Simulation summary

Zn2NCl (space group Pna21) by hybrid DFT (HSE06) => ε_inf 4.07, index of refraction 2.02, optical birefringence 0.047, reflectance in the transparent region below the gap 0.114, electronic contribution to the polarizability 8.14 Å³ per formula unit
Sr4Zr3TiO12 (space group P-1) by DFT (r2SCAN) => ε_inf 4.54, ε_ion 131, index of refraction 2.13, optical birefringence 0.015, reflectance in the transparent region below the gap 0.130, electronic contribution to the polarizability 34.6 Å³ per formula unit
Y2ZnNiO6 (space group R-3) by r2SCAN+U => ε_inf 7.37, ε_ion 19.9, index of refraction 2.71, optical birefringence 0.020, reflectance in the transparent region below the gap 0.213, electronic contribution to the polarizability 17.4 Å³ per formula unit
orthorhombic ZnGeN2 (space group Pna2_1) by DFT (r2SCAN) => ε_inf 5.52, ε_ion 4.51, index of refraction 2.35, optical birefringence 0.031, reflectance in the transparent region below the gap 0.162, electronic contribution to the polarizability 6.51 Å³ per formula unit; vs observed: ZnGeN2 (Pna21): refractive index 2.46 (film, at 632.8 nm, along c, ellipsometry)
Dy(SeO3)Cl (space group Pnma) by DFT (r2SCAN) => ε_inf 3.19, ε_ion 5.14, index of refraction 1.79, optical birefringence 0.100, reflectance in the transparent region below the gap 0.080, electronic contribution to the polarizability 11.2 Å³ per formula unit
Ca4GeN4 (space group P-1) by hybrid DFT (HSE06) => ε_inf 5.11, index of refraction 2.26, optical birefringence 0.066, reflectance in the transparent region below the gap 0.149, electronic contribution to the polarizability 18.9 Å³ per formula unit
ZnNiFeF6 (space group P4_2nm) by r2SCAN+U and HSE06 => ε_inf 2.38, ε_ion 3.81, index of refraction 1.54, optical birefringence 0.027, reflectance in the transparent region below the gap 0.046, electronic contribution to the polarizability 7.87 Å³ per formula unit
Sr2SiSe4 (space group P2_1/m) by hybrid DFT (HSE06) => ε_inf 5.06, index of refraction 2.25, optical birefringence 0.027, reflectance in the transparent region below the gap 0.148, electronic contribution to the polarizability 26.4 Å³ per formula unit
Ag2MgNiF6 (space group Fm-3m) by r2SCAN+U and HSE06 (remark: has imaginary modes) => ε_inf 2.57, index of refraction 1.60, optical birefringence 0.000, reflectance in the transparent region below the gap 0.054, electronic contribution to the polarizability 9.97 Å³ per formula unit, highest LO frequency of the IR-active modes 592 cm^-1
SnB2O3F2 (space group P31m) by hybrid DFT (HSE06) => ε_inf 3.17, index of refraction 1.78, optical birefringence 0.031, reflectance in the transparent region below the gap 0.079, electronic contribution to the polarizability 8.44 Å³ per formula unit
Al3Sn(BO3)4 (space group R32) by r2SCAN and HSE06 => ε_inf 3.87, ε_ion 10.8, index of refraction 1.97, optical birefringence 0.099, reflectance in the transparent region below the gap 0.106, electronic contribution to the polarizability 20.9 Å³ per formula unit
PbP7 (space group P2_1/c) by hybrid DFT (HSE06) => ε_inf 11.0, index of refraction 3.32, optical birefringence 0.174, reflectance in the transparent region below the gap 0.289, electronic contribution to the polarizability 33.1 Å³ per formula unit
KFe(SO4)2·H2O (space group P21/m) by r2SCAN+U and HSE06 => ε_inf 2.67, ε_ion 4.73, index of refraction 1.63, optical birefringence 0.141, reflectance in the transparent region below the gap 0.058, electronic contribution to the polarizability 15.4 Å³ per formula unit; vs observed: refractive index 1.65 (krausite, at 589 nm, single value)
KCrP2S7 (space group C2) by hybrid DFT (HSE06) => ε_inf 4.63, index of refraction 2.15, optical birefringence 0.432, reflectance in the transparent region below the gap 0.134, electronic contribution to the polarizability 34.6 Å³ per formula unit
NiAlCrO4 (space group P4122) by r2SCAN+U and HSE06 => ε_inf 3.98, ε_ion 4.49, index of refraction 1.99, optical birefringence 0.003, reflectance in the transparent region below the gap 0.110, electronic contribution to the polarizability 8.10 Å³ per formula unit
NaSm3GeS7 (space group P6_3) by hybrid DFT (HSE06) => ε_inf 6.24, index of refraction 2.50, optical birefringence 0.039, reflectance in the transparent region below the gap 0.183, electronic contribution to the polarizability 39.4 Å³ per formula unit
Ag5Co2F12 (space group C2/m) by PBEsol+U => ε_inf 3.62, ε_ion 4.41, index of refraction 1.90, optical birefringence 0.367, reflectance in the transparent region below the gap 0.097, electronic contribution to the polarizability 30.6 Å³ per formula unit
BaCu2(TeO3)2Cl2 (space group P21) by hybrid DFT (HSE06) => ε_inf 3.74, index of refraction 1.93, optical birefringence 0.024, reflectance in the transparent region below the gap 0.101, electronic contribution to the polarizability 26.1 Å³ per formula unit
SrTe3O8 (space group P4_2/m) by hybrid DFT (HSE06) => ε_inf 4.49, index of refraction 2.12, optical birefringence 0.267, reflectance in the transparent region below the gap 0.129, electronic contribution to the polarizability 20.5 Å³ per formula unit
Ga2Se5 (space group C2/m) by r2SCAN and r2SCAN+rVV10 (remark: has imaginary modes) => ε_inf 8.96, index of refraction 2.99, optical birefringence 1.169, reflectance in the transparent region below the gap 0.249, electronic contribution to the polarizability 30.2 Å³ per formula unit, highest LO frequency of the IR-active modes 306 cm^-1
Na3IrH6 (space group Pnma) by hybrid DFT (HSE06) => ε_inf 3.08, index of refraction 1.76, optical birefringence 0.027, reflectance in the transparent region below the gap 0.075, electronic contribution to the polarizability 11.3 Å³ per formula unit
DyCuS2 (space group Pnma) by DFT (r2SCAN) => ε_inf 7.21, ε_ion 7.56, index of refraction 2.69, optical birefringence 0.180, reflectance in the transparent region below the gap 0.209, electronic contribution to the polarizability 13.3 Å³ per formula unit
BaSr3Ti4O12 (space group I4mm) by hybrid DFT (HSE06) => ε_inf 4.98, index of refraction 2.23, optical birefringence 0.048, reflectance in the transparent region below the gap 0.145, electronic contribution to the polarizability 33.2 Å³ per formula unit
BaHgSe2 (space group Pmc2_1) by hybrid DFT (HSE06) => ε_inf 6.64, index of refraction 2.58, optical birefringence 0.056, reflectance in the transparent region below the gap 0.194, electronic contribution to the polarizability 19.3 Å³ per formula unit